Ra3Mg2Sb4 (C2/m), Bi substituting for Sb (3-fold site), 1 in 16
functional: DFT (r2SCAN)
substitutional energy: 0.37 eV

Ti3Sn (Pm-3m), Mn on the Ti site, 1/24 substitution
functional: r2SCAN+rVV10
remark: doubtful: the cells may be in different spin or electronic states, so their differences needn't come from the stated change
substitutional energy: -0.14 eV

YbNi2P2 (Fmmm)
functional: DFT (PBEsol)
remark: doubtful: it relaxed to a cell whose proportions differ from the given one's by over 8%
incompressibility: 151 GPa

Hf4AuSnN2 (P-6m2)
functional: rMS-RPBEl
density of states N(E) averaged over approximately E_F ± 0.4 eV: 0.355 states/eV per atom

Fe2Co2PtNi (P-3m1), (10-10) surface, 7.0 Å film
functional: DFT (PBEsol)
remark: doubtful: the cells may differ in a second way, such as a distortion that only some of them made, so their differences needn't come from the stated change
work function Φ: 4.75 eV

ZrTi2N3 (P-3m1), neutral Zr-site vacancy, simulation box of 48 atoms
functional: DFT (r2SCAN)
mean radial shift ⟨Δr⟩ of the defect's first neighbours (negative if inward): 0.049 Å
maximum atomic displacement in the host lattice: 0.096 Å

Al6NP4As (Pm), neutral Al vacancy (site 2 of 6), 24-atom cell, from the pure elements
functional: DFT (r2SCAN)
ΔE_f: 4.18 eV

Ti2Ga (Cmcm)
functional: HSEsol
density of states N(E) averaged over approximately E_F ± 0.4 eV: 0.591 states/eV per atom

Hf2TiS4Se2 (C2/m), nanosheet, 1-layer
functional: HSE06+D3
theoretical direct band gap: 1.129 eV

ZrSe2 (P63mc)
functional: DFT (LDA)
cell volume per atom: 23.9 Å^3/atom

ordered CdS0.8Se0.2 (100) surface (I-4), t_film = 9.3 Å
functional: HISS+SOC
theoretical bandgap: 2.34 eV

M'-type yttrium orthotantalate, Se on the O site (4-fold site), 12.5% Se substitution
functional: hybrid DFT (HSE06)
lattice parameter a: 5.273 Å
unit-cell parameter b: 6.121 Å
lattice parameter c: 5.484 Å
mean distance between the dopant and the closest atom: 2.498 Å
ΔV_atom/V_atom: 17.72 %

Ca2MgIn6, (10-10) thin film, approximately 11 Å thick, indexed in the ordered unit cell, with Tl on the outermost In sites
functional: DFT (PBEsol)
work function Φ: 3.49 eV

BaLa2PdO5 (P4/mbm), In on the Pd site, 1/4 substitution
functional: DFT (PBEsol)
remark: doubtful
theoretical largest E_g near the Fermi energy: 1.998 eV

NaLi2Sb (Fm-3m), neutral Li antisite on the Sb site, 32-atom supercell, referenced to the pure elements
functional: optB86b-vdW
remark: doubtful: it includes the strain energy of another functional's geometry
ΔE_f: 3.59 eV

ScTi4Ir5 (P4/mmm)
functional: r2SCAN+SOC
remark: doubtful: it includes the strain energy of another functional's geometry
E_form: -0.96 eV per atom

U2PtC2 (I4/mmm)
functional: DFT (PBEsol)
net magnetization: 0.47 μB per atom

Mg5Zr4 (101) surface (I4/mmm), t_film = 7.6 Å
functional: hybrid DFT (HSE06)
work function Φ: 3.61 eV

GeSi11 (R3), In on the Ge site, 1/4 substitution
functional: DFT (PBEsol)
remark: doubtful
substitutional energy: 1.16 eV

Ag2CdGeS4 (I-42m), neutral Cd-site vacancy, 32-atom supercell, referenced to the pure elements
functional: PET-OMAD-S (machine-learned potential)
ΔE_f: 2.51 eV

Sc2ZrGa2 (100) surface (P4/mbm), t_film = 11.4 Å
functional: HISS
density of states N(E) averaged over approximately E_F ± 0.2 eV: 0.780 states/eV per atom

Co5Pd2Ni (R3m)
functional: MS-B86bl
density of states N(E) averaged over approximately E_F ± 0.4 eV: 0.951 states/eV per atom
electron spin polarization in an energy window around E_F: -65.54 %
largest on-site spin moment: 1.903 μ_B

In2GaP3 (R3), neutral P-site vacancy (site 1 of 4), 24-atom supercell, referenced to the pure elements
functional: DFT (r2SCAN)
remark: doubtful
ΔE_f: 2.43 eV

rocksalt potassium hydride
functional: GW (G0W0 from PBE)
theoretical bandgap: 5.91 eV